DFT results

Q: What does rev-vdW-DF2 give for Ba₂Li₂N₃Y [P3m1]?
A: The net spin moment is 0.00 μ_B/atom.

Q: What does r²SCAN give for As₃Sn₄ [R-3m]?
A: The density is 6.53 g/cm3, the decomposition energy (negative if stable) is 14 meV per atom, the crystal binding energy relative to isolated atoms is 3.15 eV atom⁻¹ and the electronic DOS g(E_F) is 0.28 per eV per atom.

Task: estimate the GGA-PBE result for O₆Sn₂Ti [P4₂/mnm].
Answer: modulus of rigidity 91.7 GPa and modulus of elasticity 236 GPa

Task: estimate the r²SCAN result for KP₂Ru₂ [I4/mmm].
Answer: heat of formation -0.74 eV atom⁻¹

Q: What does r²SCAN give for KSbF6 [Fm-3m]?
A: The heat of formation is -2.76 eV atom⁻¹.

Q: What does r²SCAN give for Ag₄In₂Sm [I4/mmm]?
A: The density is 9.31 g/cm3, the decomposition energy (negative if stable) is 58 meV per atom and the electronic DOS g(E_F) is 0.34 per eV per atom.

Task: estimate the r²SCAN result for sodium bismuthate [Pnma].
Answer: heat of formation -1.24 eV atom⁻¹

Measurements on GdIS (hexagonal, P-6) find a density of 4.98 g/cm³ (X-ray density).
Task: estimate the r2SCAN+D3 result for GdIS [P2₁/c].
Answer: density 6.11 g/cm3 and decomposition energy (negative if stable) 24 meV per atom